formula; symmetry; case; theory; result
L10 VRh; -; -1% uniaxial strain along [100]; hybrid DFT (HSE06); "density of states within about 0.2 eV of the Fermi level 0.771 states/eV per atom; mean Fermi velocity 6.055 10⁵ m/s; energy relative to the unstrained cell 1.629 meV/atom; uniaxial stress, positive in tension -4.179 GPa"
PdCuZn4; C2/m; -; DFT (PBEsol); lowest optical phonon at the zone centre (negative if imaginary) 97.21 cm⁻¹
IrAu5; C2/m; -; LAK; "density of states within about 0.2 eV of the Fermi level 0.346 states/eV per atom; spin polarisation near the Fermi level -6.04 %; largest spin moment on one atom 0.903 μB"
Hg3MgSe2Te2; R3m; -; SCAN0; calculated band gap 0.74 eV
C2H8AtN; C2/m; -; r²SCAN+D4; mean electron effective mass 0.69 m_e
PtRuF6; P312; -; DFT (PBEsol); "density of states within about 0.2 eV of the Fermi level 0.544 states/eV per atom; largest spin moment on one atom 0.498 μB"
Nb5Ga2C3; R-3m; -; MACE-MPA-0 (machine-learned potential); volume 14.1 Å³/atom
HfVO4; C2/m; +2.4% biaxial strain in the (001) plane; DFT (r2SCAN); net magnetic moment 0.17 μB/atom